Relaxed structures from a DFT study of Cu on In's site at the P core of the perfect 60° dislocation in InP (F-43m)

They can include metastable forms and reference structures, such as a clean host or a free molecule. Learned potentials proposed many of the starting structures, and made any amorphous part.

The defect in the dipole's cell (CuIn287P288), relaxed in r2SCAN:
576
Lattice="19.6787 -20.5315 -0.9592 23.5939 20.5315 0.4259 0 0 16.707" pbc="T T T"
P 25.753 -0.465 -0.323
In 19.016 -2.966 -0.074
P 16.667 -3.866 0.011
P 23.928 -3.843 -0.047
In 26.34 -2.984 -0.042
P 21.712 -7.254 0.126
In 24.117 -6.405 0.1
P 31.573 -3.563 0.102
P 21.538 -17.539 0.203
In 24.004 -16.683 0.183
P 24.149 -14.107 0.224
In 26.599 -13.285 0.233
P 26.647 -10.687 0.202
In 21.782 -9.816 0.2
In 29.075 -9.803 0.235
P 29.088 -7.187 0.152
In 16.89 -6.408 0.188
In 31.515 -6.221 0.204
P 11.386 -0.645 0.214
In 16.816 -16.691 0.263
P 16.959 -14.139 0.328
In 19.351 -13.243 0.256
P 19.383 -10.684 0.254
P 14.528 -7.298 0.341
In 14.613 -9.834 0.363
In 12.037 -3.082 0.354
In 34.203 -2.889 0.412
P 12.234 -10.692 0.518
In 9.804 -6.569 0.624
P 42.189 -0.471 0.572
In 37.477 0.437 0.612
P 35.002 -0.412 0.694
P 7.402 -7.319 0.753
P 9.77 -4.083 0.772
P 38.005 2.957 0.766
In 5.375 -2.928 0.905
In 33.449 4.072 0.939
In 35.855 7.32 0.881
P 33.44 6.579 0.997
P 6.099 -0.46 1.114
In 8.655 0.363 1.075
In 1.394 0.451 1.074
P 31.092 3.186 1.071
In 31.013 10.699 1.099
P 9.23 2.899 1.204
In 28.658 7.358 1.175
P 28.618 9.881 1.204
In 11.781 3.623 1.318
P 11.774 6.27 1.282
P 26.309 6.426 1.308
In 14.182 7.223 1.341
P 14.208 9.838 1.272
P 21.488 9.818 1.347
In 16.645 10.681 1.335
In 23.886 10.698 1.307
P 16.729 13.264 1.334
P 23.957 13.252 1.343
In 26.351 14.159 1.289
In 26.441 3.881 1.365
P 19.114 6.399 1.396
In 21.519 7.258 1.378
In 19.178 14.099 1.369
P 19.415 16.66 1.434
P 26.558 16.704 1.382
In 21.881 17.548 1.431
P 16.85 2.971 1.471
P 24.099 2.963 1.482
In 19.257 3.836 1.492
P 14.924 -0.529 1.556
P 22.134 -0.457 1.741
P 29.318 -0.414 1.728
In 17.264 0.424 1.669
In 24.505 0.429 1.725
P 20.257 -3.843 2.033
In 22.644 -2.984 2.007
In 31.423 0.863 2.033
P 27.676 -3.799 2.081
In 15.486 -3 2.103
In 30.118 -2.89 2.129
P 25.374 -7.245 2.198
In 20.478 -6.397 2.2
In 27.795 -6.378 2.221
P 17.949 -17.579 2.338
In 20.368 -16.665 2.289
P 20.53 -14.104 2.336
In 22.948 -13.237 2.303
P 22.995 -10.669 2.287
P 30.276 -10.725 2.338
In 18.187 -9.819 2.34
In 25.417 -9.823 2.277
P 18.097 -7.268 2.276
P 32.728 -7.158 2.316
In 15.809 -13.241 2.417
P 15.807 -10.701 2.432
P 13.208 -3.98 2.417
In 13.352 -6.497 2.461
In 35.201 -6.386 2.459
P 35.392 -3.807 2.507
In 11.04 -9.892 2.628
In 37.914 -2.991 2.563
P 10.996 -7.382 2.692
P 38.577 -0.486 2.688
In 41.037 0.423 2.654
In 34.054 0.685 2.823
In 6.284 -6.429 2.865
In 8.773 -3.141 2.915
In 36.952 3.926 2.865
P 6.376 -3.897 2.991
P 34.559 3.168 3.004
P 37.011 6.454 2.951
In 32.256 7.38 3.102
P 2.494 -0.431 3.186
In 4.985 0.448 3.2
In 29.914 4.05 3.171
P 29.866 6.558 3.249
P 32.213 9.891 3.17
P 9.542 -0.704 3.321
P 5.493 2.987 3.252
In 8.004 3.767 3.286
P 8.11 6.362 3.303
In 13 10.748 3.346
In 27.444 10.731 3.306
P 13.134 2.855 3.437
P 15.449 6.379 3.446
In 10.567 7.182 3.359
In 25.11 7.284 3.4
P 17.861 9.816 3.429
P 25.067 9.832 3.39
In 20.282 10.671 3.436
P 27.481 13.267 3.368
In 22.786 14.116 3.439
In 13.553 0.285 3.522
P 27.642 3.014 3.458
In 15.548 3.794 3.531
P 22.731 6.398 3.47
In 17.871 7.241 3.476
P 20.367 13.236 3.455
P 23.025 16.671 3.515
In 25.453 17.592 3.484
P 20.505 2.971 3.6
In 22.887 3.844 3.559
P 18.517 -0.451 3.806
P 25.748 -0.467 3.845
In 20.897 0.429 3.806
In 28.068 0.502 3.775
P 23.923 -3.846 4.118
In 19.043 -2.971 4.111
In 26.335 -2.986 4.13
P 16.699 -3.875 4.208
P 21.707 -7.256 4.293
P 29.089 -7.186 4.327
In 24.113 -6.408 4.271
P 31.574 -3.563 4.279
P 21.521 -17.532 4.378
In 16.818 -16.693 4.433
In 23.977 -16.65 4.369
P 24.138 -14.084 4.398
In 26.584 -13.257 4.412
In 19.351 -13.247 4.429
P 19.38 -10.687 4.422
P 26.642 -10.668 4.377
In 21.78 -9.82 4.372
In 29.076 -9.801 4.409
In 16.903 -6.418 4.37
In 31.516 -6.22 4.38
P 16.957 -14.138 4.491
In 14.629 -9.884 4.539
P 14.561 -7.358 4.518
In 12.057 -3.131 4.532
P 11.437 -0.675 4.458
In 34.207 -2.888 4.589
P 12.238 -10.712 4.695
P 42.14 -0.469 4.746
In 9.816 -6.606 4.811
In 37.488 0.437 4.786
P 7.405 -7.331 4.935
P 35.011 -0.412 4.868
P 38.006 2.959 4.938
P 9.79 -4.115 4.982
In 5.37 -2.932 5.105
In 33.448 4.065 5.115
In 35.855 7.303 5.057
In 1.316 0.469 5.25
P 31.09 3.179 5.245
P 33.439 6.57 5.172
P 6.081 -0.451 5.337
In 31.012 10.685 5.277
In 8.634 0.372 5.435
P 9.22 2.891 5.421
In 28.657 7.353 5.352
P 14.204 9.827 5.45
P 28.615 9.876 5.382
In 11.787 3.596 5.503
In 26.442 3.88 5.541
P 11.773 6.247 5.468
P 26.308 6.424 5.485
In 14.181 7.211 5.517
P 21.482 9.813 5.524
In 16.641 10.675 5.511
In 23.881 10.694 5.485
P 23.95 13.249 5.522
P 16.723 13.258 5.51
In 19.171 14.094 5.544
In 26.345 14.153 5.469
P 19.107 6.388 5.574
In 21.512 7.252 5.555
P 19.399 16.656 5.608
P 26.554 16.701 5.569
In 21.859 17.544 5.602
P 16.84 2.953 5.655
P 24.101 2.962 5.658
In 19.251 3.823 5.671
P 14.859 -0.548 5.788
P 22.156 -0.461 5.92
P 29.314 -0.417 5.902
In 17.228 0.401 5.857
In 24.521 0.43 5.903
P 20.281 -3.85 6.214
In 22.663 -2.989 6.185
In 31.424 0.854 6.199
P 27.672 -3.8 6.255
In 15.516 -3.006 6.293
In 30.115 -2.892 6.304
P 25.369 -7.243 6.374
In 20.49 -6.404 6.378
In 27.792 -6.378 6.396
P 17.943 -17.574 6.518
In 20.365 -16.665 6.477
P 20.526 -14.103 6.516
In 22.945 -13.236 6.494
P 22.99 -10.667 6.466
P 30.275 -10.721 6.512
In 18.195 -9.832 6.517
In 25.412 -9.82 6.459
P 18.111 -7.281 6.454
P 32.728 -7.158 6.492
In 15.815 -13.266 6.594
P 15.82 -10.73 6.613
In 13.372 -6.579 6.624
In 35.201 -6.386 6.637
P 13.259 -4.061 6.553
P 35.393 -3.806 6.685
In 37.914 -2.99 6.745
In 11.043 -9.924 6.806
P 11.002 -7.416 6.878
P 38.575 -0.485 6.871
In 41.034 0.427 6.851
In 6.281 -6.443 7.042
In 34.054 0.681 6.996
In 36.952 3.918 7.042
In 8.791 -3.204 7.139
P 37.012 6.445 7.13
P 6.38 -3.908 7.178
P 34.557 3.163 7.181
P 2.411 -0.424 7.345
In 4.856 0.493 7.348
In 29.914 4.042 7.347
In 32.255 7.366 7.278
P 32.212 9.876 7.347
P 5.468 3.009 7.423
P 29.864 6.55 7.426
In 7.976 3.814 7.485
P 8.097 6.395 7.474
In 10.56 7.189 7.534
In 13 10.748 7.522
In 27.441 10.727 7.483
P 27.477 13.264 7.547
P 27.641 3.01 7.634
P 15.439 6.366 7.626
P 22.73 6.397 7.646
In 25.109 7.282 7.577
P 17.855 9.808 7.606
P 25.064 9.83 7.567
In 20.276 10.665 7.613
P 20.357 13.23 7.631
In 22.774 14.111 7.616
P 9.554 -0.776 7.715
P 13.111 2.833 7.656
In 15.546 3.783 7.718
In 22.889 3.844 7.734
In 17.865 7.232 7.653
P 22.995 16.667 7.687
In 25.412 17.591 7.653
P 20.508 2.969 7.777
In 13.664 0.314 7.865
P 18.541 -0.457 7.969
P 25.753 -0.469 8.026
In 20.916 0.429 7.975
In 28.073 0.5 7.954
P 23.928 -3.846 8.302
In 19.07 -2.975 8.289
In 26.34 -2.988 8.309
P 16.732 -3.891 8.38
P 21.709 -7.256 8.477
P 29.087 -7.184 8.502
In 16.917 -6.437 8.547
In 24.116 -6.408 8.452
P 31.572 -3.563 8.454
P 21.523 -17.532 8.563
In 16.816 -16.692 8.619
In 23.986 -16.666 8.578
P 24.139 -14.093 8.583
In 26.585 -13.263 8.612
In 19.35 -13.247 8.612
P 19.379 -10.687 8.607
P 26.641 -10.67 8.557
In 21.78 -9.82 8.555
In 29.072 -9.799 8.586
In 31.514 -6.22 8.556
P 16.955 -14.137 8.681
In 14.64 -9.916 8.717
P 14.581 -7.393 8.694
In 12.107 -3.432 8.688
P 11.522 -0.926 8.739
In 34.204 -2.888 8.766
P 12.241 -10.72 8.881
P 42.154 -0.468 8.936
In 9.806 -6.668 9
P 35.004 -0.412 9.047
In 37.481 0.436 8.967
P 7.39 -7.356 9.112
P 38.005 2.958 9.119
P 9.779 -4.182 9.201
In 35.856 7.295 9.237
In 5.317 -2.928 9.262
In 33.448 4.061 9.293
P 31.09 3.178 9.424
P 33.438 6.567 9.352
P 5.9 -0.416 9.459
In 1.341 0.466 9.471
In 28.654 7.344 9.528
In 31.005 10.664 9.452
In 8.337 0.431 9.611
P 9.163 2.902 9.58
P 11.757 6.261 9.645
P 14.202 9.828 9.626
P 28.607 9.866 9.558
In 26.335 14.156 9.645
In 11.732 3.62 9.698
In 26.442 3.876 9.717
P 26.304 6.419 9.661
In 14.174 7.211 9.697
In 21.516 7.254 9.732
P 21.481 9.814 9.701
In 16.64 10.674 9.689
In 23.88 10.694 9.662
P 23.944 13.248 9.697
P 16.723 13.258 9.688
In 19.172 14.095 9.724
P 26.512 16.704 9.733
P 16.85 2.961 9.838
P 24.1 2.959 9.834
In 19.26 3.834 9.848
P 19.11 6.395 9.751
P 19.403 16.657 9.79
In 21.866 17.547 9.793
P 14.967 -0.538 9.989
In 17.315 0.424 10.031
P 22.153 -0.462 10.101
P 29.316 -0.417 10.082
In 24.52 0.428 10.082
P 20.281 -3.85 10.405
P 27.675 -3.799 10.435
In 22.664 -2.988 10.369
In 31.423 0.856 10.386
In 15.562 -3.021 10.459
In 30.117 -2.892 10.482
P 22.992 -10.667 10.646
In 25.414 -9.819 10.638
P 18.111 -7.278 10.644
P 25.372 -7.242 10.554
In 20.491 -6.404 10.562
In 27.794 -6.378 10.574
P 17.944 -17.576 10.699
In 20.366 -16.665 10.661
P 20.528 -14.104 10.696
In 22.948 -13.237 10.674
P 30.274 -10.712 10.688
In 18.192 -9.83 10.702
P 32.728 -7.154 10.668
P 13.349 -4.148 10.735
In 15.813 -13.254 10.784
P 15.814 -10.716 10.815
In 13.407 -6.656 10.819
In 35.201 -6.384 10.813
P 35.392 -3.805 10.862
In 37.913 -2.99 10.923
In 11.042 -9.929 10.994
P 38.573 -0.485 11.05
In 41.032 0.426 11.032
P 11.015 -7.421 11.068
P 11.377 -0.892 11.111
In 6.267 -6.44 11.211
In 8.656 -3.075 11.238
In 34.054 0.682 11.178
In 36.953 3.919 11.223
P 6.303 -3.912 11.333
P 37.013 6.446 11.313
P 34.558 3.164 11.361
In 29.913 4.045 11.525
In 32.255 7.367 11.458
P 32.211 9.878 11.527
P 2.475 -0.428 11.552
P 5.498 2.993 11.614
P 29.863 6.553 11.604
P 9.304 -0.619 11.697
In 4.969 0.453 11.67
In 8.029 3.765 11.742
P 8.103 6.372 11.66
In 10.549 7.199 11.722
P 25.062 9.829 11.744
In 27.439 10.725 11.66
In 13 10.752 11.699
P 27.468 13.259 11.718
P 13.095 2.911 11.837
P 27.641 3.011 11.812
P 15.444 6.382 11.801
P 22.731 6.398 11.823
In 17.87 7.241 11.831
In 25.11 7.282 11.754
P 17.859 9.816 11.783
In 20.281 10.67 11.792
P 20.364 13.235 11.81
In 22.782 14.116 11.797
In 13.561 0.394 11.903
In 15.545 3.802 11.898
In 22.892 3.845 11.911
P 23.015 16.67 11.872
In 25.438 17.598 11.857
P 20.511 2.971 11.954
In 28.072 0.501 12.132
P 18.545 -0.453 12.162
P 25.753 -0.469 12.205
In 20.92 0.432 12.161
P 23.93 -3.846 12.483
In 19.063 -2.973 12.479
In 26.341 -2.987 12.489
In 24.118 -6.409 12.632
P 16.719 -3.874 12.584
P 31.574 -3.561 12.633
In 11.992 -3.195 12.623
P 21.528 -17.537 12.741
In 23.995 -16.666 12.742
P 26.643 -10.668 12.735
In 21.783 -9.82 12.733
P 21.712 -7.257 12.658
P 29.088 -7.181 12.68
In 16.91 -6.421 12.731
In 31.516 -6.218 12.733
In 16.817 -16.691 12.798
P 24.146 -14.093 12.76
In 26.594 -13.26 12.781
In 19.352 -13.246 12.791
P 19.382 -10.687 12.787
In 29.074 -9.796 12.764
P 16.957 -14.137 12.863
In 14.634 -9.884 12.925
P 14.571 -7.357 12.938
In 34.206 -2.888 12.944
P 12.245 -10.715 13.065
In 9.822 -6.538 13.148
P 42.156 -0.469 13.114
In 37.483 0.436 13.147
P 35.007 -0.412 13.226
P 7.419 -7.303 13.278
P 9.737 -4.028 13.285
P 38.005 2.958 13.299
In 35.857 7.3 13.419
In 5.389 -2.825 13.454
In 33.448 4.065 13.472
P 33.44 6.571 13.531
P 6.346 -0.431 13.611
In 1.345 0.456 13.644
P 31.089 3.183 13.602
In 31.022 10.709 13.628
Cu 8.734 0.383 13.678
P 9.217 2.679 13.735
In 28.662 7.363 13.706
P 28.625 9.888 13.734
P 11.765 6.274 13.817
P 26.313 6.429 13.838
P 14.206 9.835 13.802
In 23.886 10.701 13.839
In 26.356 14.174 13.823
In 11.658 3.63 13.886
In 26.446 3.885 13.895
P 19.112 6.395 13.927
In 14.176 7.219 13.876
In 21.517 7.257 13.909
P 21.487 9.818 13.878
In 16.642 10.68 13.866
P 16.726 13.263 13.864
P 23.961 13.257 13.874
In 19.174 14.098 13.901
P 26.584 16.718 13.917
P 16.845 2.972 14.008
P 24.105 2.965 14.012
In 19.259 3.831 14.023
P 19.406 16.659 13.967
In 21.869 17.547 13.969
P 14.825 -0.516 14.061
In 17.21 0.421 14.168
P 22.159 -0.458 14.28
P 29.314 -0.416 14.26
In 24.523 0.433 14.261
In 22.663 -2.986 14.547
P 20.28 -3.847 14.586
P 27.675 -3.799 14.613
In 15.437 -3.003 14.61
In 31.421 0.859 14.56
P 25.373 -7.244 14.733
In 20.49 -6.4 14.739
In 30.117 -2.891 14.66
In 20.369 -16.666 14.832
In 22.951 -13.239 14.847
P 22.995 -10.669 14.824
In 25.417 -9.823 14.817
P 18.11 -7.273 14.821
P 32.73 -7.153 14.846
In 27.795 -6.378 14.753
P 17.947 -17.577 14.876
P 20.531 -14.104 14.874
P 30.276 -10.712 14.866
In 18.194 -9.823 14.878
P 13.119 -3.89 14.857
In 15.813 -13.252 14.962
P 15.819 -10.715 14.999
In 13.33 -6.426 14.977
In 35.203 -6.383 14.99
P 35.395 -3.804 15.04
In 37.917 -2.989 15.101
In 11.041 -9.875 15.154
P 10.993 -7.36 15.219
P 38.578 -0.484 15.229
In 41.039 0.424 15.21
In 6.293 -6.404 15.387
In 8.771 -3.002 15.444
In 34.051 0.684 15.353
In 36.952 3.921 15.4
P 6.401 -3.877 15.498
P 34.558 3.165 15.538
P 37.014 6.448 15.492
P 9.565 -0.585 15.614
In 5.077 0.422 15.647
In 32.259 7.387 15.632
P 2.54 -0.436 15.692
In 8.047 3.739 15.747
In 29.916 4.053 15.702
P 32.217 9.9 15.7
P 5.517 2.977 15.771
P 8.115 6.352 15.82
P 29.869 6.562 15.78
In 27.449 10.74 15.834
In 10.556 7.199 15.887
In 25.113 7.287 15.93
P 25.072 9.836 15.919
In 13.001 10.753 15.875
P 27.493 13.276 15.894
P 13.124 2.88 15.958
P 27.644 3.016 15.989
P 15.451 6.389 15.977
P 22.734 6.4 15.999
In 17.873 7.246 16.006
P 17.863 9.821 15.959
In 20.284 10.674 15.967
P 20.369 13.238 15.985
In 22.788 14.119 15.969
P 23.028 16.672 16.044
In 25.454 17.601 16.007
In 13.545 0.312 16.102
P 20.508 2.972 16.13
In 15.534 3.805 16.064
In 22.89 3.845 16.088
P 18.502 -0.445 16.303
In 20.887 0.428 16.32
In 28.072 0.505 16.31
